Simulation summary

Q: What does r²SCAN give for RuV3O8 (#47) (remark: doubtful)?
A: The density of states within about 0.4 eV of the Fermi level is 0.450 states/eV per atom, the spin polarisation near the Fermi level is 67.49 % and the largest spin moment on one atom is 0.976 μB.

Task: estimate the GGA-PBEsol result for K3Na2Cl5 (Immm) (+1% uniaxial strain along [010]).
Answer: lattice constant a 4.161 Å, lattice constant b 6.113 Å, lattice constant c 21.23 Å, density 2.094 g/cm³, mean distance to the nearest neighbour 2.904 Å and shortest distance from Cl to its first shell of neighbours 2.777 Å